| Crystal | Case | Functional | Remark | Mean internuclear distance r of the bonds taking part in the stretch [Å] |
|---|---|---|---|---|
| amorphous SiO2 with 4.1 OH per nm² | band of the antisymmetric C-H stretch of CH2 bonded to C and N (one mode per cell) at the reacting site after the step O-H* + (O)2Hf(NEtMe)2* → (O)3Hf(NEtMe)* + HNEtMe (earlier: Hf(NEtMe)4 binds at O-H and loses NEtMe as HNEtMe, then the grafted group loses NEtMe as HNEtMe to another O-H), 1.5 nm² cell | rev-vdW-DF2 | one small patch, and a learned potential made the glass; the product may have lower forms | 1.106 |